DFT results

amorphous In-Ga-O with In:Ga = 1:5, Ga atom (with a share of the trapped electrons; neighbours O at 1.88, 1.88 and 1.93 Å; nearest metal Ga at 2.47 Å; 1.5 Å from the defect) at an O vacancy with one H 2.8 Å away (charge -1; as H on metal; the missing O was bonded to 3 Ga; the metals nearest to the vacant site are Ga at 1.5 Å, Ga at 1.7 Å, Ga at 2.2 Å, Ga at 3.2 Å and Ga at 3.3 Å) by LAK on r²SCAN geometries (remark: such values missed their lab check; a learned potential made the glass; metals trap two of the electrons, and in HSE06 such forms are almost never as stable as charge +1) -> nuclear quadrupole coupling constant C_Q of ⁷¹Ga -18.8 MHz, asymmetry parameter η of the electric field gradient tensor 0.71
amorphous Ga-Zn oxide (Ga:Zn = 2:1), Ga atom (bonded to 4 O; 3.85 Å from the defect) at an O vacancy holding one H (charge -1; as H on metal; the missing O was bonded to 2 Ga and 1 Zn; nearest metals Ga at 1.8 Å, Ga at 1.9 Å, Ga at 3.1 Å, Ga at 3.1 Å and Zn at 3.3 Å) by r2SCAN meta-GGA (remark: such values missed their lab check; a learned potential made the glass; metals trap two of the electrons) -> nuclear quadrupole coupling constant C_Q of ⁷¹Ga -22.5 MHz, asymmetry parameter η of the electric field gradient tensor 0.67
amorphous In-Ga oxide (In:Ga = 1:2), Ga atom (bonded to 6 O; 3.99 Å from the defect) at interstitial H (charge -1; as H on metal; nearest metals Ga at 1.5 Å, Ga at 1.9 Å, Ga at 2.8 Å, In at 3.0 Å and Ga at 3.1 Å) by r2SCAN meta-GGA (remark: such values missed their lab check; a learned potential made the glass; usually not the lowest form at this charge) -> nuclear quadrupole coupling constant C_Q of ⁷¹Ga -23.7 MHz, asymmetry parameter η of the electric field gradient tensor 0.28
amorphous In-Ga-Zn oxide (In:Ga:Zn = 1:4:1), Ga atom (neighbours O at 1.94, 1.95, 1.99, 2.13 and 2.14 Å; H at 1.66 Å; nearest metal Zn at 2.63 Å; 1.66 Å from the defect) at an O vacancy holding two H (charge 0; as two H on metals; the missing O was bonded to 3 Ga and 1 Zn; nearest metals Ga at 1.7 Å, Ga at 2.0 Å, Ga at 2.4 Å, Zn at 2.7 Å and Ga at 3.5 Å) by r2SCAN meta-GGA (remark: such values missed their lab check; a learned potential made the glass) -> nuclear quadrupole coupling constant C_Q of ⁷¹Ga -18.3 MHz, asymmetry parameter η of the electric field gradient tensor 0.46
amorphous Ga-Zn-O with Ga:Zn = 5:1, Ga atom (bonded to 4 O; 3.89 Å from the defect) at an O vacancy (charge +2; the missing O was bonded to 2 Ga and 2 Zn; nearest metals Ga at 2.2 Å, Ga at 2.4 Å, Zn at 2.5 Å, Zn at 2.8 Å and Ga at 3.4 Å) by LAK on r²SCAN geometries (remark: such values missed their lab check; a learned potential made the glass) -> nuclear quadrupole coupling constant C_Q of ⁷¹Ga 23.2 MHz
amorphous Ga-Zn-O with Ga:Zn = 1:1, Ga atom (bonded to 5 O; 2.94 Å from the defect) at interstitial H (charge -1; as a hydroxyl; nearest metals Zn at 2.3 Å, Zn at 2.4 Å, Ga at 2.6 Å, Zn at 2.9 Å and Ga at 2.9 Å) by LAK on r²SCAN geometries (remark: such values missed their lab check; a learned potential made the glass; metals trap two of the electrons; includes a lasting rearrangement of the glass) -> nuclear quadrupole coupling constant C_Q of ⁷¹Ga 14.7 MHz
amorphous-phase Ga2O3, Ga atom (bonded to 4 O at 1.82 to 1.96 Å), no defects, quench #7 by r²SCAN with semicore states (remark: such values missed their lab check; a learned potential made the glass; the sign means little, as η is near 1) -> nuclear quadrupole coupling constant C_Q of ⁷¹Ga -28.2 MHz
a-InGaZnO (In:Ga:Zn = 2:3:1), Ga atom (bonded to 4 O; 3.27 Å from the defect) at an O vacancy (charge +2; the missing O was bonded to 2 In and 2 Ga; nearest metals Ga at 2.1 Å, In at 2.3 Å, Ga at 2.4 Å, In at 2.7 Å and Ga at 3.3 Å) by HSE06 on r²SCAN geometries (remark: such values missed their lab check; a learned potential made the glass; the sign means little, as η is near 1) -> nuclear quadrupole coupling constant C_Q of ⁷¹Ga 18.7 MHz
amorphous Ga-Zn oxide (Ga:Zn = 1:5), Ga atom (bonded to 4 O at 1.79 to 1.88 Å) (the lower in coupling of 2 such), defect-free, quenched sample 5 by LAK on r²SCAN geometries (remark: such values missed their lab check; a learned potential made the glass) -> nuclear quadrupole coupling constant C_Q of ⁷¹Ga -13.4 MHz
a-InGaZnO (In:Ga:Zn = 3:2:1), Ga atom (neighbours O at 1.86, 1.87, 1.99 and 2.04 Å; H at 1.67 Å; nearest metal Zn at 2.85 Å; 1.67 Å from the defect) at interstitial H (charge -1; as H on metal; nearest metals Ga at 1.7 Å, Zn at 1.7 Å, Ga at 2.4 Å, In at 2.9 Å and In at 2.9 Å) by r2SCAN meta-GGA (remark: such values missed their lab check; a learned potential made the glass; usually not the lowest form at this charge; the sign means little, as η is near 1) -> nuclear quadrupole coupling constant C_Q of ⁷¹Ga -23.1 MHz, asymmetry parameter η of the electric field gradient tensor 0.99